{"formula": "H-transfer step from adsorbed CCHCHCHCHC to the Rh(111) surface, CCHCHCHCHC* → CCHCHCCHC* + H*", "xc": "rev-vdW-DF2", "remark": "not checked against measurements", "ΔrE for separately adsorbed species [eV]": 0.15}
{"formula": "Ru(0001) surface reaction cyclo[CH2CH2CHCHCH]* → HCp* + H* (HCp = cyclopentadiene)", "xc": "optB88-vdW//rev-vdW-DF2", "remark": "not checked against measurements", "ΔrE for separately adsorbed species [eV]": -0.41}
{"formula": "pristine Mo(110)", "case": "reaction Ru(C6H6)(chd) → C12H13Ru* + H* (by C-H scission; Ru(C6H6)(chd) = (benzene)(1,3-cyclohexadiene)ruthenium), 1.12 nm² of surface per supercell", "xc": "rev-vdW-DF2//r²SCAN+rVV10", "remark": "not checked against measurements", "ΔEr for forming the adsorbed products from the non-interacting reactants, with the surface annealed [eV]": -4.77}